DFT results

## bare Co(0001) versus methylated amorphous SiO2 (a model of SiOCH), with 2.8 Si-CH3 and 1.4 OH per nm², initial uptake of bis(ethylcyclopentadienyl)ruthenium after the inhibitor butanal (100 Pa; a full layer wherever it stays), partial pressure of the precursor: 10 Pa
transition-state theory on optB88-vdW//r²SCAN+rVV10 (no better than guessing on published processes) results
remark: r2SCAN+rVV10 missed its lab check on sticking probabilities; first steps on ideal surfaces, not a film's selectivity; one patch of a glass that a learned potential made; the limits are for a further step that takes 1 s or no time; the slab may have a lower form; this approach missed its lab check on selectivity; uptake on Co(0001) is rough; uptake on SiOCH may be too high
lower limit of log10 r_uptake(Co(0001)) − log10 r_uptake(SiOCH) at 150 °C: -33.5
upper bound for the uptake rate on Co(0001) relative to that on SiOCH, as log10, at 150 °C: -29.8